{"formula": "tetragonal GePb3Se4", "sg": "P4/mmm", "xc": "DFT-LDA", "bulk modulus [GPa]": 61}
{"formula": "monoclinic IrLi7Mn4O12", "sg": "C2", "xc": "MACE-MPA-0 (machine-learned potential)", "bulk modulus [GPa]": 108}
{"formula": "tetragonal Cr2CsP2", "sg": "I4/mmm", "xc": "DFT (PBEsol)", "bulk modulus [GPa]": 40}
{"formula": "monoclinic Ge3Si3VW2", "sg": "Cm", "xc": "PET-MAD-S 1.6 (machine-learned potential)", "bulk modulus [GPa]": 179}
{"formula": "tetragonal FeMnNi2", "sg": "P4/mmm", "xc": "MACE-MPA-0 (machine-learned potential)", "bulk modulus [GPa]": 165}
{"formula": "orthorhombic Pb2Se2SnTe", "sg": "Immm", "xc": "MACE-MPA-0 (machine-learned potential)", "bulk modulus [GPa]": 41}
{"formula": "fcc Ru", "experimental value": "Ru (phase not stated): bulk modulus = 314.7 GPa (single crystal, 73 K, Reuss value from single-crystal elastic constants)", "xc": "DFT (PBE)", "bulk modulus [GPa]": 308}
{"formula": "SnSiO4", "sg": "R-3m", "xc": "rigid-ion Morse (force field)", "bulk modulus [GPa]": 98}
{"formula": "orthorhombic Li4O4Si", "sg": "Cmcm", "xc": "DFT (PBEsol)", "bulk modulus [GPa]": 95}
{"formula": "orthorhombic VW3Zr2", "sg": "Cmmm", "xc": "SevenNet-0 (machine-learned potential)", "bulk modulus [GPa]": 209}
{"formula": "BaSe", "sg": "Fm-3m", "case": "on the lattice of BaS", "experimental value": "BaSe (Fm-3m): bulk modulus = 43 GPa (high-pressure x-ray diffraction)", "xc": "PET-OMat-S+D3(BJ) (machine-learned potential)", "bulk modulus [GPa]": 57}
{"formula": "Mg2Cu3O5", "sg": "R3m", "xc": "MACE-MPA-0 (machine-learned potential)", "bulk modulus [GPa]": 119}